Computed values

| Formula | Space group | Case | Functional | Remark | Result | experimental value |
|---|---|---|---|---|---|---|
| lead platinum sulfide (Pb₂PtS₆) | C2/m | - | revPBE0+SOC | - | calculated smallest direct gap 1.077 eV | - |
| SrCaNI | P-6m2 | - | r2SCAN meta-GGA | - | mean electron effective mass 0.67 m_e | - |
| ZrNb₂Pd₃Zn₆ intermetallic | Imm2 | - | HSE06 hybrid DFT | - | formation energy -0.35 eV/atom | - |
| silver iron vanadium sulfide (Ag₂FeVS₄) | Amm2 | - | r2SCAN meta-GGA | not the ground state | net magnetic moment 0.14 μB/atom | - |
| Ca₂YMg₃ intermetallic | P4/mmm | - | MS-B86bl | - | volume 30.9 Å³/atom | - |
| Sc₅TiW₂Zn₄ intermetallic | I4mm | - | HSE06 hybrid DFT | - | density of states within about 0.4 eV of the Fermi level 0.792 states/eV per atom | - |
| Zn₃TeS₂ | I2₁2₁2₁ | - | rVV10+U | - | mean electron effective mass 0.12 m_e | - |
| strontium cadmium mercury arsenide (Sr₄CdHgAs₄) | Cm | +1% biaxial strain in (001), no Poisson relaxation | GGA-PBEsol | - | lowest optical phonon at the zone centre (negative if imaginary) 48.84 cm⁻¹ | - |
| Ag2HgGeTe2S2 | C2 | - | TASK | - | calculated band gap 0.64 eV | - |
| zinc-blende cadmium sulfide | F4̄3m | - | HSE06 hybrid DFT | - | calculated smallest direct gap 2.095 eV | band gap 2.42 eV (sphalerite, 298 K) |
| Y₄AsS₃ | I4/mmm | - | r2SCAN meta-GGA | - | resistivity from phonons at 300 K (in the basal plane) 21.11 μΩ cm; resistivity from phonons at 300 K (along c) 23.00 μΩ cm; electron-phonon coupling constant λ 0.466; electrons' mean free path at 300 K 6.199 nm | - |
| BTe | R-3m | - | r²SCAN+D3(BJ) | - | birefringence (extraordinary less ordinary index) -0.864 | - |